Simulation summary

Formula & Space group & System & Method & Remark & Transition level ε(0/1-) measured from the VBM [eV] & Transition level ε(0/1-) measured down from the CBM [eV] \\
\hline
rutile titanium dioxide & P4_2/mnm & substitutional Hg impurity at the Ti site, net spin 0 μB at charge 0 and 1 μB at charge -1, in a metastable form at charge -1 & HSE06 & one charge is never the lowest (negative U); depends on the cell's size & 3.17 & 0.25 \\